First-principles data

| Compound | Space group | System | Functional | Remark | Substitution energy [eV] |
|---|---|---|---|---|---|
| Rb2SrCdAs2 | P-4m2, #115 | In replacing Cd (In_Cd), 1/4 substitution | PET-OMat-S (machine-learned potential) | - | 0.15 |
| φ-AgIn2 | I4/mcm | Li substituting for In, 1 in 16 | GGA-PBEsol | - | -0.38 |
| 6R-TaSe2 | R3m, #160 | Na replacing Ta (Na_Ta) (site 1 of 2), 1/8 substitution | DFT-LDA | doubtful: it includes the strain energy of another functional's geometry | 2.31 |
| V3PdN | R-3m | S substituting for N, 1 in 7 | GGA-PBEsol | - | 3.32 |
| fluorite-type CoSi2 | - | Pt replacing Si (Pt_Si), 1/16 substitution | DFT-LDA | doubtful: it includes the strain energy of another functional's geometry | 1.07 |
| GeSi5C5Sn | P3, #143 | P replacing Si (P_Si) (site 1 of 3), 1/15 substitution | HSE06 hybrid DFT | doubtful: it includes the strain energy of another functional's geometry | 1.96 |
| RhPdGa | I4mm, #107 | Au replacing Pd (Au_Pd), 1/9 substitution | WC | doubtful: it includes the strain energy of another functional's geometry | 0.47 |
| Ca2GaAl2 | C2/m | Sn substituting for Ga, 1 in 6 | r2SCAN+rVV10 | - | -0.04 |
| Zr5Te6 | P-3m1, #164 | Pb replacing Zr (Pb_Zr) (site 4 of 4), 1/15 substitution | PET-MAD-S 1.6 (machine-learned potential) | - | 2.35 |
| Pb5SnTe6 | P-3m1, #164 | In replacing Pb (In_Pb) (site 1 of 3), 1/15 substitution | MACE-MPA-0 (machine-learned potential) | - | 0.29 |
| CaAgRhH6 | F-43m, #216 | Mn replacing Rh (Mn_Rh), 1/4 substitution | r2SCAN meta-GGA | doubtful: the run may have ended in a false, metastable or unconverged electronic or spin state | 2.35 |
| Ga2NP | P1, #1 | S replacing P (S_P) (site 2 of 2), 1/8 substitution | GGA-PBEsol | doubtful: it relaxed to a cell whose proportions differ from the given one's by over 8% | -0.08 |
| Hf3SnS4Se4 | P3m1, #156 | Sb replacing S (Sb_S) (site 2 of 4), 1/12 substitution | PET-OMat-S+D3(BJ) (machine-learned potential) | - | 3.17 |
| NbSe2 | P63/mmc, #194 | Zn replacing Nb (Zn_Nb) (site 1 of 2), 1/12 substitution | r2SCAN+D3(BJ) | - | 2.59 |
| TiPtTe4 | P-3m1, #164 | As replacing Te (As_Te) (next to 3 Ti), 1/16 substitution | r2SCAN+D3(BJ) | - | 0.53 |
| MnAl12 | Im-3 | Li substituting for Mn, 1 in 4 | rev-vdW-DF2 | doubtful: it includes the strain energy of another functional's geometry | 1.81 |
| AlN | - | Pd replacing Al (Pd_Al), 1/36 substitution | SevenNet-0 (machine-learned potential) | - | 5.44 |
| LiScC2O6 | R-3, #148 | B replacing C (B_C), 1/8 substitution | r2SCAN meta-GGA | - | -0.53 |
| MgAu5Al | P4/mmm, #123 | In replacing Au (In_Au) (12-fold site), 1/20 substitution | PET-MAD-S 1.6 (machine-learned potential) | - | 0.26 |
| AlBNP | Pmc21, #26 | Ge replacing B (Ge_B), 1/8 substitution | GGA-PBEsol | - | 2.00 |
| D022 Pd3In | - | Ti replacing In (Ti_In), 1/8 substitution | GGA-PBEsol | - | -0.53 |
| Ti2TaSi6 | C222, #21 | vanadium replacing Ta, 1/4 substitution | r2SCAN+SOC | doubtful: it includes the strain energy of another functional's geometry | 0.20 |
| MoP2 | Cmc21, #36 | N replacing P (N_P) (5-fold site), 1/24 substitution | HSE06 hybrid DFT | doubtful: it includes the strain energy of another functional's geometry | 2.41 |
| Zr10Si7 | P-31m | As substituting for Si (6-fold site), 1 in 21 | MACE-MPA-0 (machine-learned potential) | - | -0.91 |